First-principles data

| compound | space group | method | formation energy [eV/atom] |
|---|---|---|---|
| tetragonal In1 La1 Mg1 Zn2 | I-4m2 | DFT-r2SCAN | -0.43 |
| CoNi2PtN | P4/mmm | DFT-r2SCAN | -0.03 |
| monoclinic Cu1 La4 Ru1 | C2/c | DFT-r2SCAN | -0.16 |
| tetragonal Mg5 Sc2 Y1 | I4/mmm | DFT-r2SCAN | -0.06 |
| orthorhombic Au1 Ga1 La1 | Pnma | DFT-r2SCAN | -0.86 |
| TlZnCrCl6 | P312 | r2SCAN+U+rVV10 | -1.32 |
| Cu4Hf7S16 | R3m | DFT-r2SCAN | -1.46 |
| orthorhombic Hg6 K1 | Pnma | DFT-r2SCAN | -0.18 |
| triclinic Ni2 Rh6 Ru3 | P-1 | DFT-r2SCAN | 0.06 |
| orthorhombic Cu1 Ge1 Sr1 | Imm2 | DFT-r2SCAN | -0.41 |
| monoclinic Cd1 Ga1 O5 Sb1 | C2/c | DFT-r2SCAN | -1.69 |
| C21H17NO | P21 | r2SCAN+rVV10 | -0.06 |
| Ca2MnBr6 | P-31m | r2SCAN+U+rVV10 | -1.94 |
| YPdGe2 | Cmcm | DFT-r2SCAN | -0.76 |
| rhombohedral Ca1 Ni1 Si1 Sr1 | R3m | r2SCAN+rVV10 | -0.41 |
| orthorhombic Ga3 La6 Pd1 | Pnnm | DFT-r2SCAN | -0.52 |
| tetragonal Ba1 La1 Pt1 Sr2 | P4/mmm | DFT-r2SCAN | -0.45 |
| rhombohedral Bi1 C1 Ti6 | R-3m | DFT-r2SCAN | -0.32 |
| orthorhombic Au1 Sn2 Sr1 | Cmcm | DFT-r2SCAN | -0.60 |
| cubic O12 Sr1 W4 | Im-3m | r2SCAN+U | -2.37 |
| Ba2Ti3S8 | C2/m | r2SCAN+rVV10 | -1.77 |
| orthorhombic Li1 O4 Pb1 Tl1 | Imma | DFT-r2SCAN | -1.14 |
| orthorhombic Ag3 S4 Ta1 | Pmn2<sub>1</sub> | DFT-r2SCAN | -0.57 |
| tetragonal Cr1 F6 Mg1 Tl2 | I4/mmm | r2SCAN+U | -2.74 |